Calculated properties

[r2SCAN+rVV10] Na2TlPuCl6 in R3: volume per atom = 28.2 Å³ per atom
[DFT (r2SCAN)] CaNb2O4 in Pbcm: energy offset between the first and second valence bands = 0.32 eV
[DFT (r2SCAN)] Ba2TaMoN5 in Cmc21: B_0 = 91 GPa
[r2SCAN+U] CoMoO3(SeO3)·H2O in P-1: Curie-Weiss temperature θ_CW = -13 K
[DFT (r2SCAN)] Rb2PbCdF6 in Fm-3m: nearest-neighbour bond length d(Cd–F) = 2.21 angstrom, nearest-neighbour bond length d(Pb–F) = 2.39 angstrom, nearest-neighbour bond length d(Rb–F) = 3.26 angstrom
[DFT (r2SCAN)] Y6PdAu5 in Cmmm: volume per atom = 22.8 Å³ per atom
[DFT (r2SCAN)] Mg6Sb2N in Fm-3m: interband imaginary permittivity ε″ at 0.5 eV = 42, interband imaginary permittivity ε″ at 0.75 eV = 16, interband imaginary permittivity ε″ at 1 eV = 15, interband imaginary permittivity ε″ at 1.25 eV = 8.7, interband imaginary permittivity ε″ at 1.5 eV = 6.1, interband imaginary permittivity ε″ at 2 eV = 21
[DFT (r2SCAN)] CaFeZnP in P4/nmm: net spin moment = 0.00 μB/atom